[r2SCAN] Cu2Al3 (space group P-3m1), free-standing 0.62 nm diameter [10-10] nanowire, 15 atoms per repeat, as Al9Cu6, 300 K, current along the wire, by projection on atomic spheres (remark: magnetic here, unlike the bulk, perhaps spuriously; another spin state competes): relative contribution of under-coordinated atoms to the ballistic conductance = 97.0 %
[r2SCAN] tantalum phosphide (TaP) (space group No. 109), unsupported (001) film with a thickness of 2.85 nm, made, asymmetric slab of 20 atomic layers, Ta-terminated top surface, T = 300 K, transport along the higher-conductance in-plane <100> direction, projected onto atomic spheres (remark: magnetic here, unlike the bulk, perhaps spuriously; functionals differ widely on its moments): ballistic conductance projected onto layer 19 from the top (Ta), normalised to the total = 10.8 %, ballistic conductance projected onto layer 20 from the top (P), normalised to the total = 6.9 %